Computed values

| Crystal | Symmetry | Method | Result |
|---|---|---|---|
| rhombohedral SrCa3Zn8 | R3m | DFT (r2SCAN) | bare intraband plasma frequency ħω_p 5.43 eV; energy of the lowest plasmon mode 11.37 eV; −ε_1/ε_2 at 633 nm 2.0; solar absorptivity of the opaque material 24 %; luminous transmittance of a 10 nm thick film 37 %; spectral width of the hyperbolic regime 0.00 eV |
| monoclinic C19H18FNO | P2_1 | r2SCAN+rVV10 | 2p orbital population per C atom (occupied states) 2.8; normalized first moment of the occupied C 2p projected density of states about the VBM -4.60 eV; 1s orbital population per H atom (occupied states) 0.7; normalized first moment of the occupied H 1s projected density of states about the VBM -5.43 eV; 2p orbital population per O atom (occupied states) 4.6; normalized first moment of the occupied O 2p projected density of states about the VBM -2.91 eV |